Ca7Sn3N2 (calcium tin nitride) (Cmmm, No. 65) | DFT-r2SCAN | K0 51 GPa